First-principles data

CuNi2O4 (space group I41/amd), (211) surface / DFT (r2SCAN) / surface energy per unit area 1.26 J m-2
SrCaYRuO6 (space group Pc), He_{i} / DFT (r2SCAN) / binding energy (BE) of one additional He atom -1.20 eV / volume change on inserting one He atom 3.9 Å³ / net cell magnetic moment change ΔM for one added He atom 0.00 Bohr magnetons